At the ωB97M-V/SMD//B3LYP-D4 level, TS1 (SiF3-OSiH3 + HF, Si–O cleavage, SiO2 cluster model, aq.) (2 further explicit waters, etchant at 1 mol/L, associative path; at this point: Si-F forms and H transfer) shows a Wiberg bond index (WBI) for the Si-O bond to the departing group of 0.78, an IAO atomic charge at the Si centre of 2.09 e, a leaving-oxygen IAO charge of -1.02 e and a WBI of the forming Si–F bond of 0.18.
At the HSE06//r2SCAN+rVV10 level, the reaction 1/2 S2(g) → S(surface) on Si(100)-p(2×2) + 6.8 S/nm², adsorbed on the bare buckled-dimer surface (cell area 1.18 nm²) (remark: r2SCAN+rVV10 missed its lab check on metals; a rebuilt layer, which a real surface needn't reach) shows an average reaction energy from zero to this coverage of -2.35 eV and a mean differential reaction energy over the coverage step from 3.4 per nm² to this coverage of -2.40 eV.
According to DD-r2SCAN, the point defect Ca_Sn in rutile SnO2 (spin state with total moment 3 μB for defect charge +1 and 2 μB for defect charge 0) (remark: the spin is unsure; from an extrapolated curve; such values missed their lab check) has a Franck–Condon energy EFC in final charge state +1, from the ground-state geometry of initial charge state 0 of 1.18 eV and a Huang–Rhys factor for lattice relaxation after the charge-state change 0 → +1, evaluated in charge state +1 of 35.
According to r2SCAN ΔSCF, an In atom (neighbours O at 2.09, 2.10, 2.20, 2.21 and 2.21 Å; nearest metal Zn at 2.97 Å) in amorphous oxide of In and Zn in the atomic ratio 1:5 (quenched structure 4, no defects) (remark: not checked against measurements; a learned potential made the glass) has an In 3d core-level binding energy shift relative to the In average in the defect-free film of -0.10 eV.
According to LAK on r2SCAN geometries, an O atom (bonded to 2 In and 1 Ga; 2.87 Å from the defect) at an O vacancy holding one H (charge -1; as H on metal; the missing O was bonded to 1 In and 2 Ga; nearest metals Ga at 1.8 Å, In at 2.4 Å, Ga at 2.8 Å, In at 3.4 Å and Ga at 3.5 Å) in amorphous multicomponent oxide with In, Ga and Zn cations in a mole ratio of 3:2:1 (remark: such values missed their lab check; a learned potential made the glass; it may ionize in a larger cell; metals trap two of the electrons, and in HSE06 such forms are almost never as stable as charge +1) has a ¹⁷O quadrupolar coupling constant C_Q of 5.26 MHz.
At the HSE06 on r2SCAN geometries level, a Ga atom (neighbours O at 1.85, 1.89 and 1.95 Å; H at 1.67 Å; nearest metal Ga at 2.95 Å; 1.52 Å from the defect) at an O vacancy holding one H (charge 0; as H on metal; the missing O was bonded to 3 Ga; nearest metals Ga at 1.5 Å, Ga at 1.7 Å, Ga at 2.7 Å, Ga at 2.8 Å and Ga at 3.4 Å) in non-crystalline Ga2O3 (remark: a learned potential made the glass; this form is never the stable one in HSE06) shows a s contribution to the local spin moment in the PAW sphere of 0.002 electrons, an α minus β p-electron population in the atom's PAW sphere of 0.023 electrons and a spin-up minus spin-down d occupation in the atom's PAW sphere of 0.018 electrons.
At the HSE06 on r2SCAN geometries level, an O atom (bonded to 2 In, 1 Ga and 1 Zn; 3.16 Å from the defect) at an O vacancy with one H 2.0 Å away (charge -1; as H on metal; the missing O was bonded to 3 In; the metals nearest to the vacant site are In at 1.7 Å, In at 1.7 Å, In at 2.2 Å, Ga at 3.6 Å and Ga at 3.6 Å) in amorphous multicomponent oxide with In, Ga and Zn cations in a mole ratio of 3:1:2 (remark: such values missed their lab check; a learned potential made the glass; metals trap two of the electrons, and in HSE06 such forms are almost never as stable as charge +1) shows a ¹⁷O quadrupolar coupling constant C_Q of 4.54 MHz.
According to rev-vdW-DF2 with HSE06 band edges, the point defect O_i in ordered AlSb0.75As0.25 [No. 215] (ordered alloy, chemical potentials referenced to the elemental phases) (remark: a lower state may be missing; not checked against measurements) has an energy of defect formation with the Fermi level at the gap centre of -2.34 eV and a thermodynamically stable charge state at EF = E_VBM + Eg/2 of -2 e.
At the DFT (r2SCAN) level, O interstitial near the HfO2–Ge(001) interface (1.1 Å into the Ge from interface 1, the upper (001) face of Ge against HfO2, bonded to 2 Ge at charge +2, bonded to 1 Ge + 1 Hf at charge -2) (remark: one site in one model; one charge is only metastable; includes a wider rearrangement of the stack; not converged with the cell's size; the same calculation in HSE06 missed its lab check) shows a thermodynamic charge-state transition energy (+2/+1) from the top of the germanium valence band of 0.56 eV and a thermodynamic charge-state transition energy (+1/0) from the top of the germanium valence band of -0.30 eV.
According to r2SCAN+rVV10, 2H-WS2 (space group P63/mmc) with Te replacing 1% of the S atoms (3.7×10²⁰ cm⁻³) (bulk vdW solid, neutral dopant array, undoped-host lattice parameters from r2SCAN+rVV10, site point group 3m) (remark: not checked against measurements) has an avg. NN bond length at the Te atom of 2.692 Å, a Te offset from the regular lattice position of 0.37 Å and an average nearest-neighbor distance of the replaced atom in the undoped crystal of 2.409 Å.
At the binary-encounter-Bethe (BEB) theory on Hartree-Fock orbitals with an ωB97M-V threshold level, gaseous P(NEt2)2(OH) (name: bis(diethylamino)(hydroxy)phosphine) (remark: not checked against measurements) shows an electron-impact TICS at 50 eV of 28.3 Å², an electron-impact TICS at 70 eV of 30.3 Å², an electron-impact TICS at 100 eV of 29.7 Å², an electron-impact TICS at 200 eV of 23.8 Å², an electron-impact TICS at 500 eV of 14.0 Å² and an electron-impact TICS at 1000 eV of 8.50 Å².
According to LAK on r2SCAN geometries, an O atom (neighbours Ga at 1.86 Å (which has 3 O), Ga at 1.90 Å (4 O), In at 2.48 Å (5 O); 3.23 Å from the defect) at an O vacancy holding one H (charge 0; as H on metal; the missing O was bonded to 1 In, 2 Ga and 1 Zn; nearest metals Ga at 1.9 Å, Zn at 2.1 Å, Ga at 2.5 Å, In at 2.7 Å and Ga at 3.3 Å) in amorphous In-Ga-Zn oxide (In:Ga:Zn = 2:3:1) (remark: not checked against measurements; a learned potential made the glass; it may ionize in a larger cell; this form is never the stable one in HSE06) has a ¹⁷O isotropic hyperfine coupling constant of -105 MHz, a ¹⁷O hyperfine tensor eigenvalue closest to zero of -92.0 MHz, an intermediate-magnitude principal value of the ¹⁷O hyperfine tensor of -93.0 MHz and a largest-magnitude principal value of the ¹⁷O hyperfine tensor of -131 MHz.
At the HSE06 (partly with r2SCAN force constants) + T-matrix and Boltzmann transport level, Nb on Ga's site in zinc-blende GaAs [F-43m] (charge +1, 1 unpaired electron, no free-carrier scattering, 1e20 defects/cm³) (remark: the same calculation in r2SCAN missed its lab check on dopants that give free carriers; the defect's scattering is probably a little low; leaves out scattering by the defect's spin or reorientation; from a small supercell, whose images affect the defect strongly) shows a mean phonon-defect scattering rate at 0.5 THz (force-constant perturbation only) of 0.055 ns⁻¹, a mean phonon-defect scattering rate at 1 THz (force-constant perturbation only) of 1.1 ns⁻¹, a mean phonon-defect scattering rate at 1.5 THz (force-constant perturbation only) of 8.6 ns⁻¹, a mean phonon-defect scattering rate at 2 THz (force-constant perturbation only) of 64 ns⁻¹, a mean phonon-defect scattering rate at 3 THz (force-constant perturbation only) of 43 ns⁻¹ and a mean phonon-defect scattering rate at 4 THz (force-constant perturbation only) of 6.0 ns⁻¹.
According to r2SCAN with half a core hole, an O atom (neighbours Zn at 1.95 Å (which has 4 O), Zn at 1.97 Å (4 O), In at 2.14 Å (5 O), In at 2.28 Å (4 O); 3.15 Å from the defect) at an O vacancy (charge 0; the missing O was bonded to 3 In and 1 Zn; nearest metals In at 2.0 Å, Zn at 2.4 Å, In at 2.5 Å, In at 2.5 Å and In at 3.0 Å) in amorphous multicomponent oxide with In, Ga and Zn cations in a mole ratio of 1:3:6 (1 eV line broadening, absolute energy scale set by the measured peak of ZnO) (remark: not checked against measurements; a learned potential made the glass; it may ionize in a larger cell) has an oxygen K-edge photoabsorption cross section at peak 1 of 3 of 0.85 Mb, an O K-edge absorption cross section at the 2nd of 3 peaks of 1.14 Mb and a σ_peak (O K-edge XAS, peak 3 of 3) of 0.38 Mb.
At the rev-vdW-DF2 level, the reaction Cu(CH3N(CH3)CH2C(CH3)O)(dmap)* → Cu(dmap)* + CH3N(CH3)CH2C(CH3)O* on Al/Cu-terminated η2-CuAl(001) (axes b < c < a) (dmap: 1-dimethylamino-2-propoxide) (remark: this method puts whole depositions too far uphill) shows a reaction energy relative to isolated adsorbed species, without coadsorbate interactions of -1.11 eV.
At the r2SCAN on r2SCAN+rVV10 geometries level, the reaction Si-O + NH3 → Si-NH2 + H-O of one molecule with one Si-O bond in glassy HfSiO4 (scission of a representative 1.62 Å bond, with 4 O around the attacked silicon and 2 Si subtending 133° at the leaving oxygen) (remark: barely checked against measurements; a learned potential made the glass; other bonds change too; probably about 0.2 eV too low, to judge by coupled cluster on molecules; the search is unsure in glasses with a metal; a higher saddle may lie on the way; the search may have missed a lower form) shows a transition state energy ETS (referenced to the free gas and pristine glass) of 1.07 eV.
At the r2SCAN+rVV10 level, a top Mn atom (originally bonded to 5 Cl) carrying 1 N2H4 on MnCl2(10-14) (1.58 nm² cell) shows a Bader net atomic charge (NAC) of Mn of 1.42 e, a total Bader charge of the ligands of 0.09 e, an outward relaxation of the Mn atom of 0.24 Å, a d_min(Mn–surface) of 2.47 Å and a number of unbroken bonds between the Mn atom and the surface of 5.
At the r2SCAN with HSE06 band edges level, Ir on Hf's site in HfO2 [P42/nmc] (in the growth that favours it most, with chemical potentials relative to the elements of -0.66 eV for Ir and -9.07 eV for Hf) (remark: not checked against measurements) shows a formation energy (charge -1, Fermi level at VBM) of 5.34 eV, a formation energy (charge -2, Fermi level at VBM) of 9.40 eV, a formation energy (charge -3, Fermi level at VBM) of 12.46 eV and an energy of defect formation with the Fermi level at the gap centre of 2.16 eV.
According to DFT (r2SCAN), a nearest-neighbor C_O–Ta_Hf pair in ordered Hf0.5Zr0.5O2 [No. 7] (chemically ordered alloy, most stable configuration at every charge state) (remark: not checked against measurements) has a relaxation volume in charge state -3 with the Fermi level at the valence band maximum of 10.5 Å³, a relaxation volume of the defect with charge -3, electron chemical potential at the CBM of 4.3 Å³, a biaxial strain coefficient of the formation energy ((001) plane, tensile strain positive) in charge state -3, Fermi energy at the valence-band maximum of -119 meV/% and a first derivative of the defect formation energy with respect to tensile strain, [100] uniaxial stress, q = -3, Fermi level pinned at the top of the valence band of 11 meV/%.
At the r2SCAN with half a core hole level, a random O atom in amorphous InGaZnO4 cooled from the melt at 3 K/ps (defect-free) (remark: such values missed their lab check; a learned potential made the glass) shows a mean O K-edge leading-edge position at 0.25 Mb for the 3 sites with 1 Ga and 3 Zn in the first coordination shell (1 eV broadening, calibrated to the experimental ZnO peak position) of 532.39 eV, a mean O K-edge leading-edge position at 0.25 Mb for the 5 sites with 2 In and 1 Ga in the first coordination shell (1 eV broadening, calibrated to the experimental ZnO peak position) of 531.68 eV, an onset energy E_onset of the O K absorption edge at 0.25 Mb (average of the 5 sites with a first coordination shell of 2 In, 1 Ga and 1 Zn, 1 eV broadening, calibrated against the measured ZnO peak) of 532.11 eV, a mean O K-edge leading-edge position at 0.25 Mb for the 3 sites with 2 In and 2 Zn in the first coordination shell (1 eV broadening, calibrated to the experimental ZnO peak position) of 531.53 eV and a mean O K-edge leading-edge position at 0.25 Mb for the 3 sites with 3 In and 1 Zn in the first coordination shell (1 eV broadening, calibrated to the experimental ZnO peak position) of 531.44 eV.
At the r2SCAN+rVV10 level, the etch step (*Ge)GeH3 + HCl(g) → *GeH + GeH3Cl(g) (HCl breaking the last Ge-Ge back bond) on Ge(111), with one H on each top Ge atom (1.25 nm² cell) (remark: not checked against measurements) shows an initial-state adsorption energy Ead (negative for binding) of -0.13 eV, an overall reaction energy (isolated reactants to isolated products) of -0.07 eV, a ΔE (separated reactants → adsorbed products) of -0.26 eV and a desorption energy E_des of the volatile product of 0.20 eV.
According to DFT (r2SCAN), a nearest-neighbor H_i–H_i pair in β-Si3N4 (N↑ − N↓ equivalent to 1 μB at q = -1 and 0 μB at q = -2, higher-lying local minimum at q = -1) (remark: one charge is never the lowest (negative U); the pair isn't bound at some charges) has a ΔQ in the one-dimensional configuration coordinate diagram (-1/-2) of 1.24 amu^½ Å and a maximum displacement of any atom between the q = -1 and q = -2 geometries of 0.26 Å.
According to hybrid DFT (HSE06), a Si_3≡C• defect near the interface of SiO2 on the polar faces of 4H-SiC (0.8 Å into the 4H-SiC from interface 2, the C face, (000-1), of 4H-SiC against SiO2, total charge 0, reaction: C-H + H2O → C-OH + H2) (remark: one path at one site in one model; a lower spin state wasn't relaxed; not checked against measurements) has an energy of the transition state with respect to a lone neutral passivated site and a free H2O molecule of 6.30 eV.
According to r2SCAN+rVV10//rev-vdW-DF2, the dissociation of adsorbed SiCl3CH3 into adsorbed SiCl2CH3 and Cl on Si/Ti-terminated C54 TiSi2(131) (a < b < c setting) (remark: not checked against measurements) has a reaction energy relative to isolated adsorbed species, without coadsorbate interactions of -2.05 eV.
At the rev-vdW-DF2 level, an ordered monolayer of the thiol C11H25NS (R-SH → RS* + ½ H2, R = 11-aminoundecyl) on bare (111)-oriented aluminum surface (Γ = 3.63 molecules nm⁻², 1/cell) shows a gauche defect count of the molecular tails of 0 per cell, a ⟨N_bonds⟩ (molecule–surface) of 2 per molecule and an average S(molecule)–Al(surface) bond distance of 2.45 Å.
At the DFT (r2SCAN) level, vacancy-mediated indium diffusion in RhSi [No. 62] (Si-substitutional, in a pair with V_Si, axes chosen so that c > a > b) (remark: not checked against measurements) shows an impurity–vacancy binding energy (positive if attractive) of 0.42 eV.
According to r2SCAN with a full core hole, an O atom (neighbours Zn at 1.85 Å (which has 4 O), Zn at 1.87 Å (4 O), Zn at 1.89 Å (4 O)) in amorphous In-Zn oxide (In:Zn = 1:3) (defect-free, quenched sample 6, 1 eV broadening, energy scale calibrated to ZnO's measured peak) (remark: not checked against measurements; a learned potential made the glass) has an oxygen K-edge photoabsorption cross section at peak 1 of 3 of 0.97 Mb, an O K-edge absorption cross section at the 2nd of 3 peaks of 0.70 Mb and a σ_peak (O K-edge XAS, peak 3 of 3) of 0.57 Mb.
At the harmonic transition-state theory on r2SCAN+rVV10//rev-vdW-DF2 level, the reaction Rh(EtCp)(cod)* → Rh(cyclo[C(CHCH3)CHCHCHCH])(cod)* + H* on Rh(211) (cod: 1,5-cyclooctadiene) (remark: the same calculation in rev-vdW-DF2 missed its lab check on barriers; the slab's lower magnetic state isn't used) shows a log10 of the reactive uptake coefficient per gas-surface collision at T = 300 °C of 0.0.
At the DFT (r2SCAN) level, Ge (Fd-3m) with Be on 3.12% of the Ge sites (1.4×10²¹ cm⁻³) (periodic array of neutral dopants, at the undoped r2SCAN lattice, no spin-orbit coupling, conduction band edge taken at L) (remark: not checked against measurements) shows an energy shift of the top of the valence band on doping, with the cores of the host atoms lined up of 0.232 eV, a spectral weight retained by the valence band edge of 96 %, an atom-projected weight of Be at the valence band edge EV of 3.0 %, a shift of the conduction band minimum on doping, referenced to the host atomic cores of 0.190 eV, a remaining spectral weight at the bottom of the conduction band of 95 % and a projection of the CBM state onto Be of 1.3 %.
At the DFT (r2SCAN) level, a (10-10) slab of SiO2 [No. 152] (α-quartz structure, 17.0 Å slab, relaxed in the 1×1 cell, a corrugated cut whose sides interlock by 1.15 Å, with O outermost on both sides, on one of the slab's two faces, for the Si atom 0.83 Å below the outermost atom) (remark: the slab may have begun to change phase, so it may depend on the thickness; may depend on the slab's thickness) shows an outward relaxation relative to the bulk-terminated position of 0.54 Å, a displacement parallel to the surface from the ideal bulk site of 1.01 Å, a q_Bader of 3.25 e and a minimum Si-O distance of 1.605 Å.
At the r2SCAN+rVV10 level, wurtzite-structure ZnS with 50% of its cation sites occupied by Mg (0 GPa, one Zn24Mg24S48 quasirandom supercell, lowest of the unconstrained ferroelectric switching paths found, 48 formula units) shows a transition-state cell volume normalized per cation site of 42.59 Å³, a saddle-point c/a ratio of 1.615 and a theoretical band-gap energy (at the transition state) of 3.07 eV.
According to hybrid DFT (HSE06), a nearest-neighbor N_O–Y_La pair in hexagonal La2O3 [No. 164] (charge 0, spin 1/2, on the O site with 6 La at a mean 2.73 Å, about Cs symmetry, nucleus: O with 4 La at 2.36 to 2.40 Å, 3.1 Å from the atom with the most spin) has a ¹⁷O A-tensor eigenvalue of smallest magnitude of 0.34 MHz, an intermediate-magnitude principal value of the ¹⁷O hyperfine tensor of 0.44 MHz, a largest-magnitude principal value of the ¹⁷O hyperfine tensor of -4.65 MHz and a core correction A1c to the ¹⁷O Fermi-contact hyperfine coupling of 1.09 MHz.